DFT results

1. AlGa<sub>2</sub>P<sub>3</sub> [I-4m2], (001) biaxial strain, ε = +1%: DFT-PBEsol hole effective mass m<sub>h</sub>* harmonically averaged over directions 0.273 m0, strain energy per atom 1.590 meV per atom, mean in-plane normal stress in the tension-positive convention 1.323 GPa
2. WMoS<sub>4</sub> [R3m], (0001) biaxial strain, ε = +1%: PBE+D3(BJ) hole effective mass m<sub>h</sub>* harmonically averaged over directions 0.610 m0, strain energy per atom 2.805 meV per atom, mean in-plane normal stress in the tension-positive convention 2.773 GPa
3. HfZrSn2O8 [Pmmm]: DFT-PBE hole effective mass m<sub>h</sub>* harmonically averaged over directions 1.784 m0, shear modulus (VRH average) 90.61 GPa, Hill-averaged Young's modulus 233.8 GPa
4. double perovskite Ca<sub>2</sub>TiSiO<sub>6</sub>: DFT (LDA) (remark: doubtful) hole effective mass m<sub>h</sub>* harmonically averaged over directions 1.037 m0
5. h-boron nitride [P6<sub>3</sub>/mmc], (0001) biaxial strain, ε = -3%: PBE+rVV10L (remark: doubtful) hole effective mass m<sub>h</sub>* harmonically averaged over directions 0.888 m0
6. CuAlSiO<sub>4</sub> [I2<sub>1</sub>2<sub>1</sub>2<sub>1</sub>], at 3 GPa: DFT-PBEsol (remark: doubtful) hole effective mass m<sub>h</sub>* harmonically averaged over directions 5.422 m0
7. CdHgZn3Te5 [Cm], +3% uniaxial strain along [001]: GLLB-SC hole effective mass m<sub>h</sub>* harmonically averaged over directions 0.167 m0
8. BaSrF4 [Fd-3m]: PBEsol+D3(BJ) (remark: doubtful) hole effective mass m<sub>h</sub>* harmonically averaged over directions 4.107 m0